HSE06 on r2SCAN geometries run on glassy InGaZnO4, O atom (neighbours Ga at 1.81 Å (which has 3 O), Zn at 1.95 Å (4 O), In at 2.08 Å (6 O); 3.07 Å from the defect) at an O vacancy holding one H (charge 0; as H on metal; the missing O was bonded to 2 Ga and 1 Zn; nearest metals Ga at 1.7 Å, Ga at 1.8 Å, Zn at 2.0 Å, Zn at 3.8 Å and In at 3.8 Å) (remark: a learned potential made the glass; it may ionize in a larger cell; this form is never the stable one in HSE06) finished: l = 0 component of the spin population in the atom's PAW augmentation sphere = 0.003 electrons, atomic p spin population (PAW sphere) = 0.036 electrons